Computed values

bare Pt(111) slab, one impact of a neutral 14.3 eV Xe atom, incidence angle 45° from the surface normal, impact parameters 1.61 and 0.84 Å to two top-layer Pt atoms, slab at 0 K | r²SCAN molecular dynamics (remark: not checked against measurements; one trajectory, not a mean) | number of the slab's bonds left broken: 0.00
bare W(110) slab, one impact of a neutral 35 eV Ar atom, incident perpendicular to a 0 K slab, targeted 0.1 Å from the uppermost W atom, undeflected path passing 0.10 Å from a top W atom and 1.48 Å from one 2.1 Å below the top | PBEsol molecular dynamics (remark: not checked against measurements; one trajectory, not a mean) | number of the slab's bonds left broken: 0.00